Bi3AsS3 in #11 was studied in r²SCAN, where its G_VRH equals 14.17 GPa, its Young's modulus E in the Hill approximation equals 35.96 GPa, its ν_H equals 0.269, its longitudinal sound velocity v_l (polycrystalline) equals 2.582 km/s and its transverse elastic wave velocity in the polycrystal equals 1.451 km/s.
Sc2CdGa2 in P4/mbm was studied in SevenNet-l3i5 (machine-learned potential), where its G_VRH equals 26.31 GPa, its Young's modulus E in the Hill approximation equals 71.04 GPa, its elastic constant C11 equals 112.5 GPa, its elastic constant C12 equals 60.64 GPa, its elastic constant C13 equals 69.61 GPa and its elastic constant C33 equals 89.70 GPa.
Within r2SCAN+D3(BJ), krypton in #194 is found to have a G_VRH of 1.90 GPa, a Young's modulus E in the Hill approximation of 4.75 GPa, a ΔE vs. FCC of -0.01 meV/atom and a ν_H of 0.249.
Within r2SCAN+rVV10, TiSnPt2S8 in #10 is found to have a G_VRH of 27.50 GPa, a Young's modulus E in the Hill approximation of 68.13 GPa and a ν_H of 0.239.
Within MACE-MPA-0 (machine-learned potential), Lu2ZnSi2 in #71 is found to have a G_VRH of 56.58 GPa, a Young's modulus E in the Hill approximation of 138.6 GPa, a ν_H of 0.224, a longitudinal sound velocity v_l (polycrystalline) of 4.394 km/s, a transverse elastic wave velocity in the polycrystal of 2.620 km/s and a θ_D from elastic constants of 323.6 K.
Hf2Fe2Zn in #71 was studied in SevenNet-l3i5 (machine-learned potential), where its G_VRH equals 33.08 GPa, its Young's modulus E in the Hill approximation equals 92.32 GPa, its ν_H equals 0.396, its longitudinal sound velocity v_l (polycrystalline) equals 4.112 km/s, its transverse elastic wave velocity in the polycrystal equals 1.710 km/s and its θ_D from elastic constants equals 230.1 K.
SrZrSeO6 in #149 was studied in PET-OMat-S (machine-learned potential), where its G_VRH equals 43.69 GPa, its Young's modulus E in the Hill approximation equals 112.8 GPa, its elastic constant C11 equals 209.6 GPa, its elastic constant C12 equals 103.8 GPa, its elastic constant C13 equals 43.16 GPa and its elastic constant C33 equals 97.76 GPa.
Mo6SnPb in #200 was studied in PET-OMAD-S (machine-learned potential), where its G_VRH equals 105.3 GPa, its Young's modulus E in the Hill approximation equals 272.6 GPa, its elastic constant C11 equals 418.0 GPa, its elastic constant C12 equals 121.7 GPa, its elastic constant C44 equals 83.57 GPa and its ν_H equals 0.294.
TlLuTe2 in #194 (with the lattice vectors of CsLuTe2) was studied in GGA-PBEsol, where its G_VRH equals 12.41 GPa, its Young's modulus E in the Hill approximation equals 30.02 GPa, its elastic constant C11 equals 41.52 GPa, its elastic constant C12 equals 9.04 GPa and its elastic constant C13 equals 4.73 GPa.
Within MACE-MPA-0 (machine-learned potential), ScTa2Ga4 in #139 (with the lattice vectors of ScV2Ga4) is found to have a G_VRH of 86.29 GPa, a Young's modulus E in the Hill approximation of 231.2 GPa, an elastic constant C11 of 333.1 GPa, an elastic constant C12 of 206.5 GPa, an elastic constant C13 of 184.3 GPa and an elastic constant C33 of 350.6 GPa.
Within PET-OMAD-S (machine-learned potential), silver orthothiophosphate in #215 is found to have a G_VRH of 18.62 GPa, a Young's modulus E in the Hill approximation of 50.93 GPa, an elastic constant C11 of 81.41 GPa, an elastic constant C12 of 55.54 GPa, an elastic constant C44 of 23.76 GPa and a ν_H of 0.368.
Within PET-OMat-S (machine-learned potential), FeRuIr4 in P2/m is found to have a G_VRH of 192.8 GPa, a Young's modulus E in the Hill approximation of 455.2 GPa, a ν_H of 0.181, a longitudinal sound velocity v_l (polycrystalline) of 5.167 km/s, a transverse elastic wave velocity in the polycrystal of 3.225 km/s and a θ_D from elastic constants of 440.8 K.
CoRhAs2 in #11 was studied in PET-OMat-S (machine-learned potential), where its G_VRH equals 66.00 GPa, its Young's modulus E in the Hill approximation equals 173.3 GPa, its ν_H equals 0.313, its longitudinal sound velocity v_l (polycrystalline) equals 5.252 km/s, its transverse elastic wave velocity in the polycrystal equals 2.741 km/s and its θ_D from elastic constants equals 372.5 K.
ordered In0.2Ga0.8As0.6Sb0.4 in #160 was studied in PET-OMat-S (machine-learned potential), where its G_VRH equals 29.26 GPa, its Young's modulus E in the Hill approximation equals 73.43 GPa, its elastic constant C11 equals 93.27 GPa, its elastic constant C12 equals 30.98 GPa, its elastic constant C13 equals 24.33 GPa and its elastic constant C33 equals 103.2 GPa.
Hf2Zr2CN3 in #156 was studied in MACE-MPA-0 (machine-learned potential), where its G_VRH equals 141.2 GPa, its Young's modulus E in the Hill approximation equals 356.2 GPa, its elastic constant C11 equals 466.4 GPa, its elastic constant C12 equals 161.7 GPa, its elastic constant C13 equals 119.4 GPa and its elastic constant C33 equals 507.2 GPa.
ordered In0.5Ga0.25Al0.25As in #156 (with the lattice vectors of In2GaAlP4) was studied in GGA-PBEsol, where its G_VRH equals 25.67 GPa, its Young's modulus E in the Hill approximation equals 70.93 GPa, its elastic constant C11 equals 134.3 GPa, its elastic constant C12 equals 89.52 GPa and its elastic constant C13 equals 68.64 GPa.
V9Se8 in #1 was studied in PET-OMAD-S (machine-learned potential), where its G_VRH equals 58.16 GPa, its Young's modulus E in the Hill approximation equals 146.0 GPa, its ν_H equals 0.255, its longitudinal sound velocity v_l (polycrystalline) equals 5.179 km/s, its transverse elastic wave velocity in the polycrystal equals 2.970 km/s and its θ_D from elastic constants equals 388.6 K.
Within MACE-MPA-0 (machine-learned potential), Sn2CoNi9 in #123 is found to have a G_VRH of 82.81 GPa, a Young's modulus E in the Hill approximation of 215.4 GPa, an elastic constant C11 of 263.5 GPa, an elastic constant C12 of 136.9 GPa, an elastic constant C13 of 144.4 GPa and an elastic constant C33 of 242.9 GPa.
Mn3CoPd2 in #123 was studied in PET-OMat-S (machine-learned potential), where its G_VRH equals 44.82 GPa, its Young's modulus E in the Hill approximation equals 120.5 GPa, its elastic constant C11 equals 163.7 GPa, its elastic constant C12 equals 90.24 GPa, its elastic constant C13 equals 127.9 GPa and its elastic constant C33 equals 157.6 GPa.
Sc3Co4Si4 in #71 was studied in PET-OMat-S (machine-learned potential), where its G_VRH equals 79.43 GPa, its Young's modulus E in the Hill approximation equals 201.7 GPa, its ν_H equals 0.270, its longitudinal sound velocity v_l (polycrystalline) equals 6.981 km/s, its transverse elastic wave velocity in the polycrystal equals 3.920 km/s and its θ_D from elastic constants equals 537.5 K.
CoPt2Ni3Si6 in #99 was studied in MACE-MPA-0 (machine-learned potential), where its G_VRH equals 71.83 GPa, its Young's modulus E in the Hill approximation equals 191.7 GPa, its elastic constant C11 equals 223.6 GPa, its elastic constant C12 equals 169.2 GPa, its elastic constant C13 equals 142.7 GPa and its elastic constant C33 equals 426.9 GPa.
ordered CuBTe0.25S0.25Se1.5 in #1 was studied in PET-OMAD-S (machine-learned potential), where its G_VRH equals 48.56 GPa, its Young's modulus E in the Hill approximation equals 124.5 GPa, its ν_H equals 0.282, its longitudinal sound velocity v_l (polycrystalline) equals 5.256 km/s, its transverse elastic wave velocity in the polycrystal equals 2.896 km/s and its θ_D from elastic constants equals 376.0 K.
Within SevenNet-l3i5 (machine-learned potential), ZrTaNi2Ge4 in #99 is found to have a G_VRH of 58.14 GPa, a Young's modulus E in the Hill approximation of 153.9 GPa, an elastic constant C11 of 208.0 GPa, an elastic constant C12 of 118.7 GPa, an elastic constant C13 of 110.2 GPa and an elastic constant C33 of 214.3 GPa.
WNi8 in #139 was studied in PET-OMat-S (machine-learned potential), where its G_VRH equals 92.80 GPa, its Young's modulus E in the Hill approximation equals 243.3 GPa, its elastic constant C11 equals 367.6 GPa, its elastic constant C12 equals 96.38 GPa, its elastic constant C13 equals 177.3 GPa and its elastic constant C33 equals 289.5 GPa.
WCu7 in #225 (with the lattice vectors of WRh7) was studied in PET-OMat-S (machine-learned potential), where its G_VRH equals 26.79 GPa, its Young's modulus E in the Hill approximation equals 72.73 GPa, its elastic constant C11 equals 106.4 GPa, its elastic constant C12 equals 74.52 GPa, its elastic constant C44 equals 37.94 GPa and its ν_H equals 0.358.
USn in R-3m was studied in MACE-MPA-0 (machine-learned potential), where its G_VRH equals 40.00 GPa, its Young's modulus E in the Hill approximation equals 104.7 GPa, its ν_H equals 0.309, its longitudinal sound velocity v_l (polycrystalline) equals 3.412 km/s, its transverse elastic wave velocity in the polycrystal equals 1.795 km/s and its θ_D from elastic constants equals 207.6 K.
Cs3GeSb3 in Cm was studied in MACE-MPA-0 (machine-learned potential), where its G_VRH equals 7.74 GPa, its Young's modulus E in the Hill approximation equals 19.84 GPa, its ν_H equals 0.281, its longitudinal sound velocity v_l (polycrystalline) equals 2.361 km/s, its transverse elastic wave velocity in the polycrystal equals 1.303 km/s and its θ_D from elastic constants equals 122.9 K.
Nb7Ni in #229 (with the lattice vectors of V7Ni) was studied in PET-OMat-S (machine-learned potential), where its G_VRH equals 127.3 GPa, its Young's modulus E in the Hill approximation equals 353.4 GPa, its elastic constant C11 equals 693.5 GPa, its elastic constant C12 equals 446.9 GPa, its elastic constant C44 equals 130.0 GPa and its ν_H equals 0.389.
VMnCo4Ga2 in #166 (R-3m ordering, 50% unlike pairs) was studied in PET-OMat-S (machine-learned potential), where its G_VRH equals 79.78 GPa, its Young's modulus E in the Hill approximation equals 207.3 GPa, its elastic constant C11 equals 307.5 GPa, its elastic constant C12 equals 115.0 GPa, its elastic constant C13 equals 95.83 GPa and its elastic constant C33 equals 319.8 GPa.
Within PET-OMat-S (machine-learned potential), KAcFeH6 in #156 is found to have a G_VRH of 24.40 GPa, a Young's modulus E in the Hill approximation of 55.16 GPa, an elastic constant C11 of 108.7 GPa, an elastic constant C12 of 29.69 GPa, an elastic constant C13 of 3.73 GPa and an elastic constant C33 of 17.84 GPa.
Within SevenNet-l3i5 (machine-learned potential), LuZnGe in #194 is found to have a G_VRH of 27.44 GPa, a Young's modulus E in the Hill approximation of 73.03 GPa, an elastic constant C11 of 142.4 GPa, an elastic constant C12 of 73.98 GPa, an elastic constant C13 of 57.27 GPa and an elastic constant C33 of 63.82 GPa.
Within PET-OMat-S (machine-learned potential), TaAlCo4Mo2 in #115 is found to have a G_VRH of 51.38 GPa, a Young's modulus E in the Hill approximation of 141.1 GPa, an elastic constant C11 of 294.6 GPa, an elastic constant C12 of 89.50 GPa, an elastic constant C13 of 173.5 GPa and an elastic constant C33 of 206.8 GPa.